Simulation summary

r2SCAN+rVV10 predicts that ZnGeAs2 [P-4m2] has an E_form of -0.2 eV per atom. In experiments on ZnGeAs2 (I-42d), the formation enthalpy is -0.19 eV/atom.
r²SCAN predicts that Cu2ZnSiTe3S [Cm] has an E_form of -0.3 eV per atom.
r²SCAN predicts that La3YSn4O14 [R-3m] has an E_form of -2.8 eV per atom.
PBEsol gives RuBe2Si [P4/mmm] an E_form of -0.3 eV per atom.